Formula	Symmetry	Case	Theory	Remark	Result
trigonal Mo2 N6 W1 Zr3	#156	-	DFT-r2SCAN	-	density of states within about 0.4 eV of the Fermi level 0.425 states/eV per atom
rhombohedral Fe1 Pt1	#166	spin polarization neglected	DFT-PBEsol	-	density of states within about 0.4 eV of the Fermi level 1.875 states/eV per atom; energy relative to the ferromagnetic start 493.5 meV per Fe atom
rhombohedral Al4 C5 Hf1 Zr1	#160	+2% isotropic strain within the (0001) plane	DFT-PBEsol	-	density of states within about 0.4 eV of the Fermi level 0.168 states/eV per atom; energy relative to the unstrained cell 13.35 meV/atom; mean in-plane stress, positive in tension 8.811 GPa
cubic Pd1 Pt1	#227	-	DFT-PBEsol	doubtful	density of states within about 0.4 eV of the Fermi level 1.598 states/eV per atom